formula & symmetry & system & method & work function [eV] \\
\hline
Y4InAlSi4 & P4/m & (210) surface & r2SCAN meta-GGA & 4.16 \\
AgAu2Ge2Si3P6 & I-42m & (100) surface & r2SCAN meta-GGA & 5.01 \\
orthorhombic NdHf$_3$S$_6$ & Cmcm & (001)-oriented surface & r2SCAN+rVV10 & 2.15 \\
cubic Sc$_3$AlO & Pm$\bar{3}$m & (110)-oriented surface & r2SCAN+rVV10 & 2.92 \\
cubic Fe$_3$Pd & Fm$\bar{3}$m & (331)-oriented surface & r2SCAN meta-GGA & 4.32 \\
trigonal Ca$_4$Zn$_2$Te$_3$ & P$\bar{3}$m1 & (01$\bar{1}$2)-oriented surface & r2SCAN+rVV10 & 3.58 \\
Tc5Si3 & P63/mcm & (10-10) surface & r2SCAN meta-GGA & 4.92 \\
monoclinic Ti$_2$V$_3$C$_5$ & C2/m & (31$\bar{2}$)-oriented surface & r2SCAN meta-GGA & 4.03 \\
cubic LiCd$_3$ & Pm$\bar{3}$m & (111)-oriented surface & r2SCAN meta-GGA & 4.04 \\
trigonal Ni$_4$Be$_5$Si$_2$ & P$\bar{3}$m1 & (11$\bar{2}$0)-oriented surface, spin-restricted & DFT (PBEsol) & 5.09 \\
hexagonal ScPtIn & P$\bar{6}$2m & (30$\bar{3}$2)-oriented surface & r2SCAN meta-GGA & 4.00 \\
tetragonal ScCuAl$_4$ & P4/mmm & (116)-oriented surface & r2SCAN meta-GGA & 4.34 \\
trigonal Pb$_3$SbTe$_2$ & P$\bar{3}$m1 & (01$\bar{1}$2)-oriented surface & r2SCAN+rVV10 & 4.84 \\
trigonal Li$_3$Ag$_2$F$_4$ & P3m1 & (11$\bar{2}$0)-oriented surface & r2SCAN meta-GGA & 4.80 \\
orthorhombic Mo$_3$C$_2$ & Pmn2$_1$ & (110)-oriented surface & r2SCAN meta-GGA & 3.87 \\
hexagonal GaTi$_3$N$_2$ & P6$_3$/mmc & (10$\bar{1}$0)-oriented surface & r2SCAN meta-GGA & 3.56 \\